crystal	system	theory	remark	bulk-to-segregation-site energy difference for the solute, substitutional in bulk NiSi$_{2}$ as reference (negative = exothermic segregation) [eV]
substitutional P at a Si site of the coincidence interface joining Si-terminated NiSi$_{2}$(111) to N-terminated TiN(111)	Si replaced by a solute atom 1.7 Å from the interface, coverage one solute per 0.88 nm², 7 and 12 surface cells matched, relative rotation 10.9°, TiN strained -2.8% and -2.8%	DFT (r2SCAN)	not checked against measurements; an idealized interface, with no sites tried inside the TiN	-0.68
Ti-for-Si substitution at the Σ5 (210)[001] STGB of fluorite NiSi$_{2}$	solute swapped for a Si atom 0.3 Å from the plane of the boundary, one per 1.30 nm² of boundary area	DFT (r2SCAN)	not checked against measurements; the solute relaxes over 1 Å off that site	-0.57
S on a Si site at the Si-terminated NiSi$_{2}$(111)/O-terminated α-quartz SiO$_{2}$(0001) coincidence interface	solute on the most open Si site, one per 0.88 nm², 7:4 cell match, 19.1° rotation, SiO$_{2}$ strain 2.4% and 2.4%	DFT (r2SCAN)	not checked against measurements; an idealized interface, with no sites tried inside the SiO2; the partner has distorted	-1.78